triclinic InGa2Al3Sb4P2 [No. 1]
functional: HSE06
remark: doubtful: it includes the strain energy of another functional's geometry
energy of mixing ΔE_mix (reference states: InGa2Al3Sb6 and InGa2Al3P6, both in space group R3): 45.07 meV per atom